Computed values

Q: What does r2SCAN + transition-state theory with r2SCAN vibrations give for the Si adatom on ZrSi(111) (CrB prototype, Si/Zr termination) (bulk-truncated surface, most stable termination) (remark: this method missed its lab check on pure metals' adatoms; the path runs obliquely to this direction)?
A: The log10 of the surface-defect hopping diffusivity in cm²/s at 300 °C, transverse to [1-10] is -9.7, the lg(δD) for surface mass transport, δD in cm³/s, T = 100 °C, across [1-10], stoichiometric crystal is -27.6, the lg(δD) for surface mass transport, δD in cm³/s, T = 300 °C, across [1-10], stoichiometric crystal is -21.3 and the lg(δD) for surface mass transport, δD in cm³/s, T = 400 °C, across [1-10], stoichiometric crystal is -19.6.

Task: estimate the optB88-vdW//rev-vdW-DF2 result for the (102) surface of RhSi in Pnma, No. 62 (outer planes as cut: Rh/Rh/Si/Rh at depths of 0.0/0.5/1.1/1.4 Å, axes: 5.6 × 3.1 × 6.4 Å) (remark: not checked against measurements).
Answer: vacuum work function 4.58 eV